Calculated properties

## CsIn2GaTh3Te3 (space group Immm)
r2SCAN+rVV10 results
modulus of elasticity in shear: 18 GPa
modulus of elasticity in tension: 45 GPa